Calculated properties

* RbMgCrBr6 (space group P312), (11-20) surface, 10.0 Å film: r²SCAN+rVV10 (remark: doubtful: it includes the strain energy of another functional's geometry) surface energy 0.32 J/m²
* tetragonal Ru$_2$PtCuAl$_2$ (space group P4/mmm), (110) slab, 8.5 Å thick layer: vdW-DF-cx (remark: doubtful: it includes the strain energy of another functional's geometry) surface energy 2.21 J/m²
* Au$_2$HfZn(110) surface (space group Fm$\bar{3}$m), 9.2 Å slab: DFT-PBEsol surface energy 1.48 J/m²
* WCo2Ni (space group I4/mmm), (100) surface, 3.6 Å film: hybrid DFT (HSE06) (remark: doubtful: it includes the strain energy of another functional's geometry) surface energy 3.31 J/m²
* Cu2CdGeSe4 (space group Pmn21), (010) surface, 13.7 Å film: HISS (remark: doubtful: it includes the strain energy of another functional's geometry) surface energy 0.62 J/m²
* Co$_8$FeNi$_3$(10$\bar{1}$0) surface (space group P$\bar{3}$1m), 7.4 Å slab: DFT-PBEsol surface energy 2.89 J/m²
* Ag$_2$HgI$_2$S(100) surface (space group Cmc2$_1$), 6.8 Å slab: DFT (r2SCAN) surface energy 0.16 J/m²
* Al$_4$V$_5$(110) surface (space group I4/mmm), 18.4 Å slab: DFT-PBEsol surface energy 1.87 J/m²
* AgAuSr(110) surface (space group Pnma), 6.0 Å slab: HISS (remark: doubtful: it includes the strain energy of another functional's geometry) surface energy 0.75 J/m²
* O$_4$SbTl(100) surface (space group Cmmm), 10.3 Å slab: PET-MAD-S 1.6 (machine-learned potential) surface energy 1.88 J/m²
* Fe$_4$MgRh$_5$(110) surface (space group P4/mmm), 4.2 Å slab: DFT-PBEsol surface energy 2.11 J/m²
* Pd3PtGe2 (space group C2/c), (001) surface, 3.8 Å film: DFT (r2SCAN) surface energy 1.23 J/m²